DFT results

Fe2Ni3 (R-3m) by MACE-MPA-0 (machine-learned potential) => G_VRH 76.08 GPa, Hill Young's modulus EH 199.5 GPa, Poisson's ratio from the Hill-averaged bulk and shear moduli 0.311, isotropic aggregate VP 5.737 km s⁻¹, transverse elastic wave velocity in the polycrystal 3.004 km s⁻¹, Debye temperature from elastic constants 445.3 K
Pb6TeS2Se3 (Cm) by PET-OMAD-S (machine-learned potential) => G_VRH 19.86 GPa, Hill Young's modulus EH 50.82 GPa, highest zone-center phonon frequency of the computed cell 177.6 cm^-1, E_mix (ref. Pb2SSe and Pb2TeSe, both Cm) 4.684 meV atom⁻¹, Poisson's ratio from the Hill-averaged bulk and shear moduli 0.280, isotropic aggregate VP 2.840 km s⁻¹
TiNbO4 (P21/c) by MACE-MPA-0 (machine-learned potential) => G_VRH 72.22 GPa, Hill Young's modulus EH 192.4 GPa
Fe2CoNi (Pmma) by MACE-MPA-0 (machine-learned potential) => G_VRH 51.96 GPa, Hill Young's modulus EH 139.7 GPa, Poisson's ratio from the Hill-averaged bulk and shear moduli 0.344, isotropic aggregate VP 5.139 km s⁻¹, transverse elastic wave velocity in the polycrystal 2.506 km s⁻¹, Debye temperature from elastic constants 371.3 K
Ag4GeCS6 (Cm) by DFT-PBE => G_VRH 7.27 GPa, Hill Young's modulus EH 19.29 GPa, highest zone-center phonon frequency of the computed cell 923.9 cm^-1, Poisson's ratio from the Hill-averaged bulk and shear moduli 0.328, isotropic aggregate VP 2.648 km s⁻¹, transverse elastic wave velocity in the polycrystal 1.341 km s⁻¹
YScAl4N6 (Cm) by PET-MAD-S 1.6 (machine-learned potential) => G_VRH 121.4 GPa, Hill Young's modulus EH 292.0 GPa, highest zone-center phonon frequency of the computed cell 804.7 cm^-1, E_mix (ref. YSc5N6 and YAl5N6, both C2/m) 67.11 meV atom⁻¹, Poisson's ratio from the Hill-averaged bulk and shear moduli 0.203, isotropic aggregate VP 8.509 km s⁻¹
B2NP (R3m) by PET-MAD-S 1.6 (machine-learned potential) => G_VRH 162.0 GPa, Hill Young's modulus EH 391.6 GPa, elastic stiffness constant C11 381.9 GPa, elastic stiffness constant C12 130.8 GPa, elastic stiffness constant C13 99.09 GPa, elastic stiffness constant C33 628.4 GPa
Zn6Te3S2Se (P-4m2) by Stillinger-Weber (force field) => G_VRH 33.17 GPa, Hill Young's modulus EH 87.97 GPa, elastic stiffness constant C11 147.7 GPa, elastic stiffness constant C12 55.02 GPa, elastic stiffness constant C13 64.37 GPa, elastic stiffness constant C33 103.8 GPa
Cd4Te3Se (P-43m) by Stillinger-Weber (force field) => G_VRH 22.01 GPa, Hill Young's modulus EH 56.79 GPa, E_mix (ref. CdTe and CdSe, both F-43m) 10.13 meV atom⁻¹, Poisson's ratio from the Hill-averaged bulk and shear moduli 0.290, isotropic aggregate VP 3.566 km s⁻¹, transverse elastic wave velocity in the polycrystal 1.939 km s⁻¹
Hf4TiSnS12 (P-1) by PET-OMAD-S+D3(BJ) (machine-learned potential) => G_VRH 31.41 GPa, Hill Young's modulus EH 76.81 GPa, highest zone-center phonon frequency of the computed cell 338.2 cm^-1, E_mix (ref. Hf2SnS6 and Hf2TiS6, both C2/m) 12.83 meV atom⁻¹, Poisson's ratio from the Hill-averaged bulk and shear moduli 0.223
Ta2NbC3 (P-3m1) by PET-MAD-S 1.6 (machine-learned potential) => G_VRH 132.9 GPa, Hill Young's modulus EH 336.4 GPa, elastic stiffness constant C11 410.4 GPa, elastic stiffness constant C12 127.5 GPa, elastic stiffness constant C13 182.9 GPa, elastic stiffness constant C33 349.3 GPa
SnGeSSe (R3m) by PET-OMat-S (machine-learned potential) => G_VRH 20.85 GPa, Hill Young's modulus EH 51.91 GPa, elastic stiffness constant C11 75.69 GPa, elastic stiffness constant C12 21.53 GPa, elastic stiffness constant C13 23.80 GPa, elastic stiffness constant C33 35.55 GPa